According to r2SCAN, Gd₃AuO₆ (space group P1̄) (temperature: 300 K) has a cutoff frequency for 50% of the phonon heat transport of 44 cm-1 and a cutoff frequency for 90% of the phonon heat transport of 143 cm-1.
At the HSE06 + spin-orbit coupling level, electrons in the conduction band of BaLaAgO₃ (space group P2₁/m) shows a S at carrier concentration 1e+18 cm⁻³ and T = 300 K of -526 μV K⁻¹, a S at carrier concentration 1e+19 cm⁻³ and T = 300 K of -330 μV K⁻¹, a S at carrier concentration 1e+20 cm⁻³ and T = 300 K of -159 μV K⁻¹ and a S at carrier concentration 1e+21 cm⁻³ and T = 300 K of -67 μV K⁻¹.